[r2SCAN] Li₂CN₂ (dilithium cyanamide) (space group I4/mmm): electronic dielectric constant = 2.63
[r2SCAN] CuScSeS (space group C2/m): electronic dielectric constant = 9.56, lowest optical phonon frequency ω_opt(Γ) = 83 1/cm, max. Gamma-point phonon frequency (incl. LO/TO splitting) = 342 1/cm
[r2SCAN] ordered Hf₀.₅Ti₀.₅O₂ (space group Cmm2): electronic dielectric constant = 5.19, lowest optical phonon frequency ω_opt(Γ) = 131 1/cm, max. Gamma-point phonon frequency (incl. LO/TO splitting) = 836 1/cm
[r2SCAN] CsLi₂AcF₆ (space group Fm-3m): electronic dielectric constant = 2.65, lowest optical phonon frequency ω_opt(Γ) = -154 1/cm, max. Gamma-point phonon frequency (incl. LO/TO splitting) = 492 1/cm
[r2SCAN] cubic caesium calcium chloride: electronic dielectric constant = 2.66
[r2SCAN] Pb₂PoTe (space group P4/mmm): electronic dielectric constant = 28.97
[r2SCAN] Sr₂(CO₃)F₂ (space group Cm): electronic dielectric constant = 2.41, lowest optical phonon frequency ω_opt(Γ) = 83 1/cm, max. Gamma-point phonon frequency (incl. LO/TO splitting) = 1553 1/cm, mean polar phonon frequency = 156 1/cm
[r2SCAN] LiTlAl₂Te₄ (space group I422): electronic dielectric constant = 8.69
[r2SCAN] Zn₃AlAsTe₃ (space group R3m): electronic dielectric constant = 8.21
[r2SCAN] Cu₂GaAlS₄ (space group I-4): electronic dielectric constant = 6.65, lowest optical phonon frequency ω_opt(Γ) = 83 1/cm, max. Gamma-point phonon frequency (incl. LO/TO splitting) = 469 1/cm, mean polar phonon frequency = 280 1/cm
[r2SCAN] ZrO(OH)2·6H2O (space group P2/m): electronic dielectric constant = 2.49
[r2SCAN] Ba3In2WO9 (space group P-3m1): electronic dielectric constant = 4.49, lowest optical phonon frequency ω_opt(Γ) = 34 1/cm, max. Gamma-point phonon frequency (incl. LO/TO splitting) = 824 1/cm
[HSE06] cubic distrontium silicide: electronic dielectric constant = 8.98, lowest optical phonon frequency ω_opt(Γ) = 122 1/cm, max. Gamma-point phonon frequency (incl. LO/TO splitting) = 243 1/cm
[r2SCAN] KB₂PO₆ (space group Pna2₁): electronic dielectric constant = 2.26
[r2SCAN] KSbTe₂ (space group Fd-3m): electronic dielectric constant = 11.93
[r2SCAN] GeSi2O6 (space group P21/c): electronic dielectric constant = 2.54, lowest optical phonon frequency ω_opt(Γ) = 65 1/cm, max. Gamma-point phonon frequency (incl. LO/TO splitting) = 1227 1/cm
[r2SCAN] LiBr₃·2H₂O (space group P1): electronic dielectric constant = 3.13
[r2SCAN] rhombohedral CsGeCl3 (space group R3m): electronic dielectric constant = 3.53, lowest optical phonon frequency ω_opt(Γ) = 39 1/cm, max. Gamma-point phonon frequency (incl. LO/TO splitting) = 298 1/cm, mean polar phonon frequency = 50 1/cm
[r2SCAN] Cs₂Al₂As₂O₇ (space group Imm2): electronic dielectric constant = 2.79, lowest optical phonon frequency ω_opt(Γ) = 21 1/cm, max. Gamma-point phonon frequency (incl. LO/TO splitting) = 965 1/cm, mean polar phonon frequency = 63 1/cm
[HSE06] MgCN₂ (magnesium carbodiimide) (space group P6₃/mmc): electronic dielectric constant = 3.19, lowest optical phonon frequency ω_opt(Γ) = 47 1/cm, max. Gamma-point phonon frequency (incl. LO/TO splitting) = 2322 1/cm
[r2SCAN] TlSbO₃ (space group Fd-3m): electronic dielectric constant = 5.99
[r2SCAN] Na₃ScGe₂O₇ (space group Pnma): electronic dielectric constant = 2.97, min. optical phonon freq. = 50 1/cm, max. Gamma-point phonon frequency (incl. LO/TO splitting) = 878 1/cm, reciprocal effective permittivity for polarons (1/ε∞ − 1/ε0) = 0.237
[r2SCAN] HgZnSiTe₄ (space group I-4): electronic dielectric constant = 10.18
[r2SCAN] RbSbS2 (space group C2/c): electronic dielectric constant = 4.62, lowest optical phonon frequency ω_opt(Γ) = 38 1/cm, max. Gamma-point phonon frequency (incl. LO/TO splitting) = 350 1/cm
[r2SCAN] Cs2S2O3·H2O (space group C2/m): electronic dielectric constant = 2.81
[r2SCAN] CaZn(SeCN)₄ (space group I-4): electronic dielectric constant = 3.23, lowest optical phonon frequency ω_opt(Γ) = 36 1/cm, max. Gamma-point phonon frequency (incl. LO/TO splitting) = 2174 1/cm
[r2SCAN] MgSiF6 (space group R-3): electronic dielectric constant = 1.92
[r2SCAN] Li₂HF (space group P3m1): electronic dielectric constant = 2.34, lowest optical phonon frequency ω_opt(Γ) = 122 1/cm, max. Gamma-point phonon frequency (incl. LO/TO splitting) = 1146 1/cm, mean polar phonon frequency = 443 1/cm
[r2SCAN] Th₂Si(P₂O₇)₃ (space group P-3c1): electronic dielectric constant = 2.51, lowest optical phonon frequency ω_opt(Γ) = -24 1/cm, max. Gamma-point phonon frequency (incl. LO/TO splitting) = 1286 1/cm
[r2SCAN] RhReAs₂Te₂ (space group Pc): electronic dielectric constant = 22.57
[r2SCAN] RbHfF₅ (space group P2₁2₁2₁): electronic dielectric constant = 2.09, lowest optical phonon frequency ω_opt(Γ) = 22 1/cm, max. Gamma-point phonon frequency (incl. LO/TO splitting) = 625 1/cm
[r2SCAN] praseodymium indate perovskite: electronic dielectric constant = 4.43, lowest optical phonon frequency ω_opt(Γ) = 71 1/cm, max. Gamma-point phonon frequency (incl. LO/TO splitting) = 617 1/cm, mean polar phonon frequency = 177 1/cm